Q: What does GFN1-xTB (tight binding) give for Pb4CdSe3Te2 [Cm]?
A: The bulk modulus is 73 GPa.

Task: estimate the r2SCAN+D3(BJ) result for chalcopyrite lithium indium telluride.
Answer: bulk modulus 28 GPa